Simulation summary

bare (0001) surface of α-Al2O3, C atom (in C9H24HfN3; bonded to 3 H and N; one of 3 alike) of the adsorbed product of the step Hf(NEtMe)4 → Hf(NEtMe)3* + NEtMe*, coverage 0.73 per nm² by r²SCAN on r²SCAN+rVV10 geometries (remark: the product may have lower forms) → net Bader charge of the carbon atom in the ground state 0.31 e, final-state partial charge on C from Bader analysis, including the charge of the core hole -0.79 e, Bader electrons gained by the adsorbate upon core-hole creation (overestimates the charge transfer) 0.14, spread of the C 1s initial-state shifts across like atoms (highest minus lowest) 0.34 eV
OH-terminated amorphous InGaZnO4 (6.9 OH nm⁻²), C atom (bonded to 3 H and N; one of 2 alike) of intact adsorbed HNMe2, coverage 0.86 per nm² by r²SCAN on r²SCAN+rVV10 geometries (remark: one small patch, and a learned potential made the glass; the surface is metastable, as it has a lower form) → net Bader charge of the carbon atom in the ground state 0.32 e, final-state partial charge on C from Bader analysis, including the charge of the core hole -0.79 e, Bader electrons gained by the adsorbate upon core-hole creation (overestimates the charge transfer) 0.15, spread of the C 1s initial-state shifts across like atoms (highest minus lowest) 0.13 eV
(111) surface of iridium with 25% of its fcc hollows occupied by oxygen in a 2×2 superstructure, C atom (in C6H15O3Si; bonded to 3 H and C; 5.3 Å above the adsorbate-free surface's top heavy atom; one of 2 alike) of reacted Si(OEt)4 (split into C6H15O3Si (on Ir and O) and C2H5O (on Ir)), coverage 0.98 per nm² by r²SCAN on r²SCAN+rVV10 geometries (remark: other products may be lower) → net Bader charge of the carbon atom in the ground state -0.02 e, spread of the C 1s initial-state shifts across like atoms (highest minus lowest) 0.15 eV
surface-hydroxylated m-HfO2(-111) (2.3 OH_t and 2.3 OH_br per nm²), C atom (bonded to 2 O and C) of intact adsorbed EtCOOH, coverage 0.76 per nm² by r²SCAN on r²SCAN+rVV10 geometries (remark: at best metastable, as a reacted form is lower) → net Bader charge of the carbon atom in the ground state 1.62 e
bare (111)-oriented rhodium surface, C atom (in C2CoNO3; bonded to O and Co, and to Rh of the surface; one of 2 alike) of reacted Co(CO)3(NO) (split into C2CoNO3 (on Rh) and CO (on Rh)), coverage 1.01 per nm² by r²SCAN on r²SCAN+rVV10 geometries (remark: other products may be lower) → net Bader charge of the carbon atom in the ground state 0.87 e, final-state partial charge on C from Bader analysis, including the charge of the core hole 0.20 e, Bader electrons gained by the adsorbate upon core-hole creation (overestimates the charge transfer) 1.04
bare Si(100), with buckled dimers (p(2×2)), C atom (in C8H24N4Ta; bonded to 3 H and N; one of 8 alike) of reacted Ta(NMe2)5 (split into C6H18N3Ta (on Si) and 2 × C2H6N (on Si)), coverage 0.85 per nm² by r²SCAN on r²SCAN+rVV10 geometries (remark: other products may be lower) → net Bader charge of the carbon atom in the ground state 0.30 e, final-state partial charge on C from Bader analysis, including the charge of the core hole -0.76 e, Bader electrons gained by the adsorbate upon core-hole creation (overestimates the charge transfer) 0.32, spread of the C 1s initial-state shifts across like atoms (highest minus lowest) 1.09 eV
bare (0001)-oriented ruthenium surface, C atom (bonded to 2 H and C, and to 3 Ru of the surface) of intact adsorbed (2,4-dimethylpentadienyl)(ethylcyclopentadienyl)ruthenium, coverage 0.99 per nm² by r²SCAN on r²SCAN+rVV10 geometries (remark: partly dissociated, with a bond stretched by over 18%) → net Bader charge of the carbon atom in the ground state -0.34 e, final-state partial charge on C from Bader analysis, including the charge of the core hole -1.09 e, Bader electrons gained by the adsorbate upon core-hole creation (overestimates the charge transfer) 0.87
4H-SiC(000-1), with one H on each top C atom, surface C atom (bonded to 3 Si, and to O of the adsorbate; level with the adsorbate-free surface's top heavy atom) beside reacted atomic O (turned into OH (with H from the slab, on C)), coverage 1.02 per nm² by r²SCAN on r²SCAN+rVV10 geometries (remark: other products may be lower) → net Bader charge of the carbon atom in the ground state -1.56 e, final-state partial charge on C from Bader analysis, including the charge of the core hole -1.48 e
bare (110)-oriented molybdenum surface, C atom (bonded to H and 2 C, and to 3 Mo of the surface; one of 2 alike) of intact adsorbed (benzene)(1,3-cyclohexadiene)ruthenium, coverage 0.89 per nm² by r²SCAN on r²SCAN+rVV10 geometries (remark: partly dissociated, with a bond stretched by over 18%) → net Bader charge of the carbon atom in the ground state -0.37 e, final-state partial charge on C from Bader analysis, including the charge of the core hole -1.19 e, Bader electrons gained by the adsorbate upon core-hole creation (overestimates the charge transfer) 0.81, spread of the C 1s initial-state shifts across like atoms (highest minus lowest) 0.31 eV
bare (110)-oriented tungsten surface, C atom (in C4F3; bonded to F and 2 C, and to W of the surface) of reacted hexafluorobutadiene (split into 3 × F (on W) and C4F3 (on W)), coverage 0.88 per nm² by r²SCAN on r²SCAN+rVV10 geometries (remark: other products may be lower) → net Bader charge of the carbon atom in the ground state 0.45 e, final-state partial charge on C from Bader analysis, including the charge of the core hole -0.58 e, Bader electrons gained by the adsorbate upon core-hole creation (overestimates the charge transfer) 0.90
clean TiN(100) slab, C atom (in C9H24HfN3; bonded to 2 H, N and C; one of 3 alike) of the adsorbed product of the step Hf(NEtMe)4 → Hf(NEtMe)3* + NEtMe*, coverage 0.86 per nm² by r²SCAN on r²SCAN+rVV10 geometries (remark: the product may have lower forms) → net Bader charge of the carbon atom in the ground state 0.41 e, spread of the C 1s initial-state shifts across like atoms (highest minus lowest) 0.46 eV
OH-terminated α-cristobalite SiO2(101) bearing 4.9 single Si–OH groups per square nanometer, C atom (in C7H20HfN3; bonded to 3 H and C; one of 2 alike) of the adsorbed product of the step O-Hf(NEtMe)3* + MeNH2 → O-Hf(NHMe)(NEtMe)2* + HNEtMe (earlier: Hf(NEtMe)4 binds at O-H and loses NEtMe as HNEtMe), coverage 0.61 per nm² by r²SCAN on r²SCAN+rVV10 geometries (remark: the product may have lower forms) → net Bader charge of the carbon atom in the ground state 0.06 e, final-state partial charge on C from Bader analysis, including the charge of the core hole -1.07 e, Bader electrons gained by the adsorbate upon core-hole creation (overestimates the charge transfer) 0.05, spread of the C 1s initial-state shifts across like atoms (highest minus lowest) 0.22 eV